DFT results

compound  symmetry  case  method  remark  result
clean α-Al₂O₃(0001) surface  -  reaction Al* + 3 HCl(g) + CH3CN(g) → Al vacancy holding 3 H + AlCl3(CH3CN)(g) at a top Al atom (originally bonded to 3 O), cell area 1.37 nm²  RPBE//r2SCAN+rVV10  not checked against measurements  energy change of the overall reaction per etched atom -2.22 eV
niobium disilicide  P6₂22, no. 180  interstitial carbon (Cᵢ) diffusion  r2SCAN meta-GGA  not checked against measurements; by separate channels that join only at a higher energy  migration energy E_m within the (001) plane excluding ZPE 1.10 eV; zero-point-corrected activation energy for migration in the (001) plane 1.09 eV
HfSiO4  I41/amd  Si on Hf's site next to a vacancy of O, in its lowest form at each charge  DD-r2SCAN  not checked against measurements  V_rel (q = 0) -8.5 Å³; dE_f/dε for biaxial strain in the (001) plane, tension positive, q = 0 309 meV/%; minimum ∂E_form/∂ε over orientations, uniaxial tension along [100] with lateral relaxation, charge state 0 65 meV/%; rate of change of the formation energy with uniaxial-stress tensile strain along [100], q = 0, highest value over orientations 228 meV/%
cubic Y2O3  Ia-3  Cl on O's site, charge -1, spin 1, about C1 symmetry, nucleus: Y with 6 O at 2.23 to 2.37 Å, 3.53 Å from the atom with the most spin, mean of 2 alike  HSE06 hybrid DFT  -  local spin population from Voronoi analysis 0.141 electrons; N_s↑ − N_s↓ in the atom's PAW sphere 0.006 electrons; net p-electron spin within the atom's projector augmented-wave sphere 0.024 electrons; N_d↑ − N_d↓ in the atom's PAW sphere 0.068 electrons; f-orbital spin population in the atom's PAW sphere 0.004 electrons
CuAu-I Ga₀.₅Al₀.₅As  -  strontium substituting for aluminum (Sr_{Al}), alloy with ordered site occupancies  HSE06 hybrid DFT  not checked against measurements  zero-phonon energy for electron capture at a centre of charge 0 1.25 eV; Franck-Condon shift d_FC for capture of an electron by a center of charge 0 0.26 eV; mean energy of the phonons coupled to electron capture by a center of charge 0 20 meV; classical energy barrier to non-radiative electron capture by the defect in charge state 0 0.91 eV; emission peak energy for radiative electron capture in charge state 0 0.98 eV; emission FWHM at 300 K for electron capture in charge state 0 0.28 eV
amorphous SiO₂ with an areal fluorine density of 4.1 atoms/nm²  -  etch step (*O)3SiF + H2O(g) → (*O)2SiF(OH) + *OH (H2O breaking the Si-O back bond), reacting Si: initial d(Si-F) = 1.56 Å, d(Si-O) = 1.61, 1.62, 1.64 Å, 1.62 Å bond broken, 1.45 nm² supercell  transition-state theory on r2SCAN+rVV10  this method missed its lab check on barriers; one patch of a glass that a learned potential made; one site of one small amorphous model; the surface is metastable, as it has a lower form  log10 of the reaction rate per free site in s⁻¹ from the gas phase at 1 Torr and 25 °C -13.6; log10 of the reaction rate per free site in s⁻¹ from the gas phase at 1 Torr and 250 °C -7.0; log10 of the reaction rate per free site in s⁻¹ from the gas phase at 1 Torr and 600 °C -3.3; log10 of the rate constant in s⁻¹ for reaction from the adsorbed state at 25 °C -8.6; log10 of the rate constant in s⁻¹ for reaction from the adsorbed state at 250 °C -0.1; log10 of the rate constant in s⁻¹ for reaction from the adsorbed state at 600 °C 4.3
H_i close to the Si(111)–SiO₂ boundary  -  d = 2.0 Å from interface 1 into a-SiO₂, bonding: 1 O (q = +1), 1 Si (q = -1)  TASK  one site in one model; one charge is only metastable; its rebonding leaves an atom further out short of a bond; the defect moves or rebonds away from this site; its depth differs with its charge; the same calculation in HSE06 missed its lab check  0/-1 CTL with respect to the VBM of Si 1.24 eV
C diffusion along the Σ7 (111) twist grain boundary in fcc Cu  -  -  RPBE  the same calculation in r2SCAN missed its lab check  Q along [32̄1̄] (formation + migration) 0.70 eV; Q along [145̄] (formation + migration) 0.70 eV; activation energy difference relative to bulk diffusion, along the easiest direction -0.35 eV; difference between grain-boundary and bulk activation energies plus segregation energy (lowest-barrier direction) -0.81 eV
germanium-I  -  phosphorus-arsenic pair (P_{Ge}–As_{Ge}), total magnetic moment 1 μB for q = +1 and 0 μB for q = 0, metastable configuration at q = 0  HSE06 hybrid DFT  the pair isn't bound at some charges; such values missed their lab check  E_rel (q = +1, from the q = 0 geometry) 0.17 eV; Huang–Rhys factor in charge state +1, starting from the geometry of charge state 0 11; ħω_eff, charge state q = +1, along the +1/0 configuration coordinate 16 meV; E_rel (q = 0, from the q = +1 geometry) 0.14 eV; Huang–Rhys factor in charge state 0, starting from the geometry of charge state +1 10; ħω_eff, charge state q = 0, along the +1/0 configuration coordinate 14 meV
Si–N bond-breaking reaction of Si(OH)₃-NHSi(OH)₃ (a cluster representing silicon nitride) with HF and H₃PO₄ in water  -  3 extra explicit H2O, [preassociated etchant] = 1 M, associative mechanism  LC-ωPBE-D3(BJ)/SMD//B3LYP-D4  this method missed its lab check; the change with temperature is unreliable; rough, as its top isn't a saddle; ωB97M-V's Si-N barriers are far below those from measured etch rates  log10(k_Eyring/s⁻¹) per bond at 80 °C with 1 mol/L pre-associated etchant 6.7; log10(k_Eyring/s⁻¹) per bond at 160 °C with 1 mol/L pre-associated etchant 5.6
(2×1)-reconstructed Si(100) surface with each dimer atom capped by a single F  -  etch step (*Si)2(*SiF)SnF + HF(g) → (*Si)2SnF2 + *SiHF (HF breaking the Sn-Si dimer bond; Sn in place of the reacting Si atom), in-plane cell area of 1.18 nm²  transition-state theory on RPBE//r2SCAN+rVV10  r2SCAN+rVV10 missed its lab check on barriers  log10 of the rate constant in s⁻¹ for reaction from the adsorbed state at 25 °C -8.4
cyclo[CCCH₂CHCCHCHCH]* → cyclo[CCCHCHCCHCHCH]* + H* on Rh(100)  -  -  harmonic transition-state theory on optB88-vdW//rev-vdW-DF2  the same calculation in rev-vdW-DF2 missed its lab check on barriers  log₁₀ of the forward rate constant k_f (s⁻¹) at 200 °C 3.4; log₁₀ of the forward rate constant k_f (s⁻¹) at 300 °C 5.1; log₁₀ of the forward rate constant k_f (s⁻¹) at 400 °C 6.3; log10(k_rev/s⁻¹) at 300 °C, per site at unit coverages 5.0
reaction Ru(Me-amd)2(CO)2* → Ru(Me-amd)2(CO)* + CO* on Ru(0001) precovered with 5.7 CO per nm²  -  1.59 nm² cell, Me-amd: N,N'-dimethylacetamidinate  optB88-vdW//rev-vdW-DF2  the same calculation in rev-vdW-DF2 missed its lab check on clean surfaces' barriers; the clean surface was searched harder than the layer  coverage-induced shift of the transition-state energy from its clean-surface value, both relative to the gas phase 0.46 eV
polar Pca2_1 Hf₀.₅Zr₀.₅O₂(001) slab between the (110) faces of two gold electrodes shorted together  -  single-domain ordered-alloy film of 8 cation layers, abrupt interfaces, fcc-Au coherently strained to the film, cubic fluorite as the polarization reference  RPBE on r2SCAN+rVV10 geometries  not checked against measurements; the electrode is strained by up to 6.0%; an electrode reconstructed  through-thickness electric field in the film (positive along P, negative against it) 0.4 MV/cm
dissociation of adsorbed CH₃CH₂OH into adsorbed CH₃CH₂O and H on PF₃-precovered Mo(110) (3.6 PF₃ per nm²)  -  A = 1.12 nm²  r2SCAN+rVV10//rev-vdW-DF2  not checked against measurements  reaction energy at infinite separation of the adsorbed species -1.60 eV
amorphous In-Ga oxide (In:Ga = 1:5)  -  O atom (bonded to 1 In and 2 Ga at 1.97 to 2.10 Å), defect-free, quenched sample 4  r2SCAN meta-GGA  such values missed their lab check; a learned potential made the glass  ¹⁷O NMR quadrupolar coupling parameter C_Q 5.01 MHz; η_Q 0.23
amorphous In-Ga-Zn oxide (In:Ga:Zn = 1:4:1)  -  Ga atom (bonded to 5 O at 1.87 to 2.20 Å), defect-free, quenched sample 8  HSE06 on r2SCAN geometries  such values missed their lab check; a learned potential made the glass  nuclear quadrupole coupling constant C_Q of ⁷¹Ga 23.0 MHz
cubic zinc monosulfide  -  gold substituting for zinc (Au_{Zn}), total spin moment of 2 μB in the +1 charge state and 1 μB in the 0 charge state  HISS  such barriers missed their lab check, and real ones can be far lower  nonradiative hole capture barrier in the Marcus approximation, charge state 0 before capture 0.00 eV
amorphous In-Ga-Zn-O (In:Ga:Zn = 1:3:2)  -  Ga atom (bonded to 4 O; 3.36 Å from the defect) at an O vacancy holding one H (charge -1; as H on metal; the missing O was bonded to 2 Ga and 1 Zn; nearest metals Ga at 1.5 Å, Ga at 1.6 Å, Zn at 2.0 Å, Ga at 3.5 Å and Zn at 3.5 Å)  r2SCAN meta-GGA  not checked against measurements; a learned potential made the glass; metals trap two of the electrons, and in HSE06 such forms are almost never as stable as charge +1; without the cell's charged background, about 0.2 eV higher per unit of positive charge; with the core hole its sign may differ  initial-state Ga 1s core-level binding energy shift relative to the Ga average in the defect-free film 0.12 eV; initial-state contribution to the Ga 1s binding energy shift, referenced to the same atom with no defect present -0.09 eV
cobalt monosilicide  P2₁3, no. 198  helium in an interstitial position (Heᵢ), other low-energy He position, 3 Si + 4 Co coordination, distance to nearest ideal Si site 1.66 Å  r2SCAN meta-GGA  -  lowest of the three local vibrational mode energies of He (host atoms fixed) 67 meV; second-lowest of the three local vibrational mode energies of He (host atoms fixed) 84 meV; highest of the three localised-mode energies of helium (frozen host) 84 meV
luzonite Ga3AlAs4  P-43m  Na on Al's site, an ordered alloy  HSE06 hybrid DFT  -  highest stable charge q 0.00 e; minimum stable charge state -2 e
amorphous In-Ga-Zn-O (In:Ga:Zn = 5:1:3)  -  O atom (bonded to 2 In, 1 Ga and 1 Zn; 2.28 Å from the defect) at interstitial H (charge -1; as a hydroxyl; nearest metals Zn at 2.5 Å, Zn at 2.8 Å, In at 2.8 Å, In at 2.8 Å and Zn at 2.8 Å)  HSE06 on r2SCAN geometries  such values missed their lab check; a learned potential made the glass; it may ionize in a larger cell; metals trap two of the electrons, and in HSE06 such forms are almost never as stable as charge +1; includes a lasting rearrangement of the glass  ¹⁷O NMR quadrupolar coupling parameter C_Q -1.75 MHz
clean Si(001)-(2×1) under +3.0% biaxial strain  -  reaction In (second layer) + Si (top layer) → In (top layer) + Si (second layer) (direct exchange between the top two layers; the two bonded atoms swap places directly, with no adatom or vacancy to help), surface supercell of 2.51 nm²  HSE06-D3(BJ)//r2SCAN+rVV10  not checked against measurements; a bare dimer is flat rather than buckled in some state; its electronic state is in doubt; on this stretched face a flat dimer may be lower  energy barrier from a local minimum to a saddle point, largest along the path 1.37 eV; E_a,rev (largest minimum-to-saddle rise) 2.05 eV
Ru₄₈Al₁₂O₄₀ in amorphous form  -  rapidly cooled from the liquid state  r2SCAN on PBEsol geometries  its elements have begun to separate, so it may depend on the cell's size; a learned potential made the glass  DOS(E_F) 0.55 states/(eV atom)